When Be1 Cu1 P1 (P4/nmm) is calculated with PET-OMat-S (machine-learned potential), the lowest Γ-point phonon frequency excluding acoustic modes (imaginary reported as negative) is -50.55 1/cm.
We ran SevenNet-l3i5 (machine-learned potential) on a 2D form of S2 Zr1 (in the unit cell of TaS2) and found that its lowest Γ-point phonon frequency excluding acoustic modes (imaginary reported as negative) is 208.1 1/cm.
We ran PBEsol on Ag3 As1 O4 (P-43n) and found that its lowest Γ-point phonon frequency excluding acoustic modes (imaginary reported as negative) is -35.64 1/cm.
When K2SbNbO6 (Pmm2) is calculated with PBEsol, the lowest Γ-point phonon frequency excluding acoustic modes (imaginary reported as negative) is -103.5 1/cm.
When In7 Sb1 (P-6m2) is calculated with PET-MAD-S 1.6 (machine-learned potential), the lowest Γ-point phonon frequency excluding acoustic modes (imaginary reported as negative) is -36.17 1/cm.
When gamma-InSe (R3m) (+0.5% biaxial strain in the (0001) plane) is calculated with PET-MAD-S 1.6+D3(BJ) (machine-learned potential), the lowest Γ-point phonon frequency excluding acoustic modes (imaginary reported as negative) is 36.44 1/cm.
When Ag1 Al1 S1 Se1 (I212121) is calculated with PBEsol, the lowest Γ-point phonon frequency excluding acoustic modes (imaginary reported as negative) is 12.37 1/cm.
When Nb1 O4 Tl1 (Cmmm) is calculated with PBEsol, the lowest Γ-point phonon frequency excluding acoustic modes (imaginary reported as negative) is -91.86 1/cm and the direction-averaged optical dielectric constant is 6.620.
When ordered Sn0.5Ge0.5O2 (Cmmm) (under biaxial strain of +1% in the (001) plane) is calculated with CHGNet 0.3.0 (machine-learned potential), the lowest Γ-point phonon frequency excluding acoustic modes (imaginary reported as negative) is 97.14 1/cm.
We ran PBEsol on Al1 Ta1 W1 (P-6m2) and found that its lowest Γ-point phonon frequency excluding acoustic modes (imaginary reported as negative) is -176.7 1/cm.
We ran GFN1-xTB (tight binding) on ordered Ga0.8Al0.2As (R3m) and found that its lowest Γ-point phonon frequency excluding acoustic modes (imaginary reported as negative) is 35.70 1/cm.
When ordered Si0.5Sn0.5 (Fm-3m) (under biaxial strain of -1.5% in the (001) plane) is calculated with GFN1-xTB (tight binding), the lowest Γ-point phonon frequency excluding acoustic modes (imaginary reported as negative) is 301.0 1/cm.
We ran SevenNet-0 (machine-learned potential) on ordered AgGa0.5Al0.5O2 (Pc) and found that its lowest Γ-point phonon frequency excluding acoustic modes (imaginary reported as negative) is 38.67 1/cm.
When Co2 P1 (Fm-3m) (in the unit cell of Ir2P) is calculated with PET-OMat-S (machine-learned potential), the lowest Γ-point phonon frequency excluding acoustic modes (imaginary reported as negative) is 175.0 1/cm.
When Co2 Mo3 Ni1 (Cmmm) is calculated with PET-OMat-S (machine-learned potential), the lowest Γ-point phonon frequency excluding acoustic modes (imaginary reported as negative) is 146.9 1/cm.
We ran MACE-MPA-0 (machine-learned potential) on Hg5Se4Te (I-4m2) (+2% uniaxial strain along [001], other dimensions held) and found that its lowest Γ-point phonon frequency excluding acoustic modes (imaginary reported as negative) is 21.39 1/cm.
When O6 Pb2 Sc1 Ta1 (Amm2) (under biaxial strain of +3.6% in the (010) plane) is calculated with SevenNet-l3i5 (machine-learned potential), the lowest Γ-point phonon frequency excluding acoustic modes (imaginary reported as negative) is 45.10 1/cm.
When ordered Hf0.5Zr0.25Ti0.25O2 (C222) (under biaxial strain of +1% in the (001) plane) is calculated with PBEsol, the lowest Γ-point phonon frequency excluding acoustic modes (imaginary reported as negative) is 98.66 1/cm.
When As2 In6 P3 Sb1 (P31m) (under biaxial strain of -1% in the (0001) plane) is calculated with GFN1-xTB (tight binding), the lowest Γ-point phonon frequency excluding acoustic modes (imaginary reported as negative) is 19.76 1/cm.
When As1 Cl1 Ga2 (Pmn21) (under biaxial strain of +2% in the (001) plane) is calculated with r2SCAN, the lowest Γ-point phonon frequency excluding acoustic modes (imaginary reported as negative) is 43.61 1/cm.
When As4 Si3 (P31c) (under biaxial strain of -1.2% in the (0001) plane) is calculated with PET-MAD-S 1.6+D3(BJ) (machine-learned potential), the lowest Γ-point phonon frequency excluding acoustic modes (imaginary reported as negative) is 58.81 1/cm.
We ran PBE on ordered Zr0.5Ti0.5O2 (Pc) and found that its lowest Γ-point phonon frequency excluding acoustic modes (imaginary reported as negative) is 135.5 1/cm, its direction-averaged optical dielectric constant is 6.083 and its long-wavelength index of refraction (isotropic average) is 2.466. In the lab, Zr0.5Ti0.5O2 (Pbcn) shows a refractive index of 2.2 (film, at 500 nm).
We ran MACE-MPA-0 (machine-learned potential) on SrNdZnTaO6 (F-43m) (remark: not the ground state) and found that its lowest Γ-point phonon frequency excluding acoustic modes (imaginary reported as negative) is -257.3 1/cm.
We ran PBE on anti-CdI2-type Ti2O (P-3m1) and found that its lowest Γ-point phonon frequency excluding acoustic modes (imaginary reported as negative) is 159.5 1/cm.